Computed values

| formula | symmetry | system | method | work function Φ [eV] |
|---|---|---|---|---|
| Hf2Ta3 | C2/m | (100)-oriented surface, 20.7 Å slab | DFT (LDA) | 3.62 |